{"compound": "the fourth transition state in the aqueous cleavage of the Si-N bond of Si(OSiH3)2(NH2)-NHSiH3 (a cluster model of silicon oxynitride) by HF with H3PO4", "system": "3 further explicit waters, etchant at 1 mol/L, its parts already together, associative path; at this point: Si-O breaks", "method": "B3LYP-D4/C-PCM", "Si-N distance (bond to the leaving group) [Å]": 1.939, "magnitude of the imaginary frequency [cm-1]": 54}
{"compound": "fourth transition state in the aqueous cleavage of the Si-N bond of SiF2-NH in the ring SiF2NH(SiH2NH)3 (a cluster model of silicon nitride) by HF2⁻", "system": "3 further explicit waters, etchant at 1 mol/L, associative path; at this point: Si-N breaks and H transfer", "method": "B3LYP-D4/C-PCM", "Si-N distance (bond to the leaving group) [Å]": 2.682, "magnitude of the imaginary frequency [cm-1]": 95}
{"compound": "first intermediate formed when H2PO4⁻ cleaves the Si-N bond of Si(NHSiH3)F2-NHSiH3 (a silicon nitride model cluster) in water", "system": "3 further explicit waters, etchant at 1 mol/L, associative path; at this point: adduct", "method": "B3LYP-D4/C-PCM", "Si-N distance (bond to the leaving group) [Å]": 1.747, "Si-O distance (new bond) [Å]": 1.711, "angle between the new bond and the bond to the leaving group [degrees]": 115}
{"compound": "the intermediate in the aqueous cleavage of the Si-N bond of Si(NH2)3-NH2 (a cluster model of silicon nitride) by water", "system": "no further explicit waters, etchant at 1 mol/L, associative path; at this point: adduct", "method": "B3LYP-D4/C-PCM", "Si-N distance (bond to the leaving group) [Å]": 2.127, "Si-O distance (new bond) [Å]": 1.745, "angle between the new bond and the bond to the leaving group [degrees]": 178}
{"compound": "intermediate in the aqueous cleavage of the Si-N bond of Si(SiH3)3-NHSiH3 (a cluster model of silicon-rich nitride) by OH⁻", "system": "3 further explicit waters, etchant at 1 mol/L, associative path; at this point: adduct", "method": "B3LYP-D4/C-PCM", "Si-N distance (bond to the leaving group) [Å]": 1.778, "Si-O distance (new bond) [Å]": 1.821, "angle between the new bond and the bond to the leaving group [degrees]": 87}
{"compound": "fifth transition state in the aqueous cleavage of the Si-N bond of Si(NHSiH3)F2-NHSiH3 (a cluster model of silicon nitride) by HF with HCl", "system": "3 further explicit waters, etchant at 1 mol/L, its parts already together, associative path; at this point: Si-N breaks", "method": "B3LYP-D4/C-PCM", "Si-N distance (bond to the leaving group) [Å]": 3.372, "magnitude of the imaginary frequency [cm-1]": 44}
{"compound": "first transition state in the aqueous cleavage of the Si-N bond of SiF2-NH in the ring SiF2NH(SiH2NH) (a cluster model of silicon nitride) by HF with H3O⁺", "system": "3 further explicit waters, etchant at 1 mol/L, its parts already together, associative path; at this point: Si-F forms and H transfer", "method": "B3LYP-D4/C-PCM", "Si-N distance (bond to the leaving group) [Å]": 1.701, "magnitude of the imaginary frequency [cm-1]": 136, "Si-F distance (forming bond) [Å]": 2.458, "angle between the forming bond and the bond to the leaving group [degrees]": 166}
{"compound": "transition state of the gas-phase reaction Si(CH3)2(N(CH3)2)2 + Si(NH2)(OSiH3)3 → Si(CH3)2(NH2)(N(CH3)2) + Si(OSiH3)3(N(CH3)2)", "system": "singlet path; second reactant: a molecular model of an amino group on oxide; surface modeled: silicon oxynitride", "method": "ωB97X-D3(BJ)", "Si-N distance (shorter breaking bond) [Å]": 1.92, "Si-N Mayer bond order (shorter breaking bond)": 0.84, "Si-N distance (longer breaking bond) [Å]": 2.14, "Si-N Mayer bond order (longer breaking bond)": 0.49, "Si-N distance (shorter forming bond) [Å]": 1.84, "Si-N Mayer bond order (shorter forming bond)": 0.82}
{"compound": "fourth transition state in the aqueous cleavage of the Si-N bond of Si(OSiH3)(NH2)2-NHSiH3 (a cluster model of silicon oxynitride) by H2F3⁻", "system": "3 further explicit waters, etchant at 1 mol/L, associative path; at this point: H transfer", "method": "B3LYP-D4/C-PCM", "Si-N distance (bond to the leaving group) [Å]": 1.891, "magnitude of the imaginary frequency [cm-1]": 778}
{"compound": "first saddle point for aqueous HF/H3O⁺ cleavage of the Si-N bond of SiF3-NHSi(NH2)3, a cluster model of SiN_x, with HF as the etchant", "system": "3 further explicit waters, etchant at 1 mol/L, its parts already together, associative path; at this point: Si-F forms and 2 H transfers", "method": "B3LYP-D4/C-PCM", "Si-N distance (bond to the leaving group) [Å]": 1.680, "magnitude of the imaginary frequency [cm-1]": 84, "Si-F distance (forming bond) [Å]": 2.507, "angle between the forming bond and the bond to the leaving group [degrees]": 78}
{"compound": "transition state 3 of H3O⁺-promoted hydrolytic cleavage of the Si-N bond in the silicon nitride model cluster Si(NH2)3-NH2, aqueous", "system": "4 further explicit waters, etchant at 1 mol/L, associative path; at this point: 2 H transfers", "method": "B3LYP-D4/C-PCM", "Si-N distance (bond to the leaving group) [Å]": 1.724, "magnitude of the imaginary frequency [cm-1]": 721}
{"compound": "transition state 3 for aqueous-phase rupture of the Si–N bond by H₂O with H3PO4 assistance in a Si(OH)3-NHSiF3 cluster representing silicon nitride", "system": "3 further explicit waters, etchant at 1 mol/L, associative path; at this point: Si-N breaks", "method": "B3LYP-D4/C-PCM", "Si-N distance (bond to the leaving group) [Å]": 2.291, "magnitude of the imaginary frequency [cm-1]": 95}
{"compound": "sixth intermediate in the aqueous cleavage of the Si-N bond of Si(NH2)2(OH)-NH2 (a cluster model of silicon nitride) by HF with H3PO4", "system": "3 further explicit waters, etchant at 1 mol/L, its parts already together, associative path; at this point: adduct", "method": "B3LYP-D4/C-PCM", "Si-N distance (bond to the leaving group) [Å]": 1.942, "Si-F distance (new bond) [Å]": 1.708, "angle between the new bond and the bond to the leaving group [degrees]": 87}
{"compound": "INT3 of HF2⁻ attack on the Si-N bond of the Si₃N₄ cluster model SiF3-N(SiH3)2 in aqueous solution", "system": "2 further explicit waters, etchant at 1 mol/L, associative path; at this point: adduct", "method": "B3LYP-D4/C-PCM", "Si-N distance (bond to the leaving group) [Å]": 2.003}
{"compound": "the sixth intermediate in the aqueous cleavage of the Si-N bond of Si(NH2)2-NH in the ring Si(NH2)2NH(SiH2NH)3 (a cluster model of silicon nitride) by water (helped by H3PO4)", "system": "3 further explicit waters, etchant at 1 mol/L, associative path; at this point: adduct", "method": "B3LYP-D4/C-PCM", "Si-N distance (bond to the leaving group) [Å]": 1.855, "Si-O distance (new bond) [Å]": 1.636, "angle between the new bond and the bond to the leaving group [degrees]": 114}
{"compound": "first transition state in the aqueous cleavage of the Si-N bond of SiF3-NHSiF3 (a cluster model of silicon nitride) by water", "system": "3 further explicit waters, in pure water, associative path; at this point: Si-O forms", "method": "B3LYP-D4/C-PCM", "Si-N distance (bond to the leaving group) [Å]": 1.686, "magnitude of the imaginary frequency [cm-1]": 31, "Si-O distance (forming bond) [Å]": 2.628, "angle between the forming bond and the bond to the leaving group [degrees]": 77}
{"compound": "the second intermediate in the aqueous cleavage of the Si-N bond of Si(OSiH3)3-NHSiH3 (a cluster model of silicon oxynitride) by water (helped by NH3)", "system": "3 further explicit waters, etchant at 1 mol/L, associative path; at this point: adduct", "method": "B3LYP-D4/C-PCM", "Si-N distance (bond to the leaving group) [Å]": 1.736}
{"compound": "fourth intermediate in the aqueous cleavage of the Si-N bond of Si(NH2)2F-NHSiH3 (a cluster model of silicon nitride) by HF2⁻", "system": "6 further explicit waters, etchant at 1 mol/L, associative path; at this point: adduct", "method": "B3LYP-D4/C-PCM", "Si-N distance (bond to the leaving group) [Å]": 2.013, "Si-O distance (new bond) [Å]": 1.757, "angle between the new bond and the bond to the leaving group [degrees]": 88}
{"compound": "fourth intermediate in the aqueous cleavage of the Si-N bond of SiF3-NHSiH3 (a cluster model of silicon nitride) by HF2⁻ with NH4⁺", "system": "3 further explicit waters, etchant at 1 mol/L, its parts already together, associative path; at this point: adduct", "method": "B3LYP-D4/C-PCM", "Si-N distance (bond to the leaving group) [Å]": 1.970, "Si-O distance (new bond) [Å]": 1.772, "angle between the new bond and the bond to the leaving group [degrees]": 89}
{"compound": "third transition state in the aqueous cleavage of the Si-N bond of Si(NH2)F2-NHSiH3 (a cluster model of silicon nitride) by F⁻ with NH4⁺", "system": "3 further explicit waters, etchant at 1 mol/L, its parts already together, associative path; at this point: Si-O forms and H transfer", "method": "B3LYP-D4/C-PCM", "Si-N distance (bond to the leaving group) [Å]": 1.729, "magnitude of the imaginary frequency [cm-1]": 64, "Si-O distance (forming bond) [Å]": 2.720, "angle between the forming bond and the bond to the leaving group [degrees]": 80}
{"compound": "the first intermediate in the aqueous cleavage of the Si-N bond of SiF3-NHSi(CH3)3 (a cluster model of SiCN) by H3PO4", "system": "3 further explicit waters, etchant at 1 mol/L, associative path; at this point: adduct", "method": "B3LYP-D4/C-PCM", "Si-N distance (bond to the leaving group) [Å]": 1.696, "Si-O distance (new bond) [Å]": 1.823, "angle between the new bond and the bond to the leaving group [degrees]": 90}
{"compound": "third intermediate in the aqueous cleavage of the Si-N bond of Si(NHSiH3)2(OH)-NHSiH3 (a cluster model of silicon nitride) by HO2⁻ (keeping its O-O bond)", "system": "3 further explicit waters, etchant at 1 mol/L, associative path; at this point: adduct", "method": "B3LYP-D4/C-PCM", "Si-N distance (bond to the leaving group) [Å]": 2.072}
{"compound": "fourth transition state in the aqueous cleavage of the Si-N bond of Si(OH)2F-NHSiH3 (a cluster model of silicon nitride) by OH⁻ with N(CH3)4⁺", "system": "3 further explicit waters, etchant at 1 mol/L, its parts already together, associative path; at this point: Si-N breaks", "method": "B3LYP-D4/C-PCM", "Si-N distance (bond to the leaving group) [Å]": 2.335, "magnitude of the imaginary frequency [cm-1]": 177}
{"compound": "first intermediate in the aqueous cleavage of the Si-N bond of Si(NH2)(OH)2-N(SiH3)2 (a cluster model of silicon nitride) by HF2⁻ with NH4⁺", "system": "3 further explicit waters, etchant at 1 mol/L, its parts already together, associative path; at this point: adduct", "method": "B3LYP-D4/C-PCM", "Si-N distance (bond to the leaving group) [Å]": 1.754, "Si-F distance (new bond) [Å]": 1.732, "angle between the new bond and the bond to the leaving group [degrees]": 92}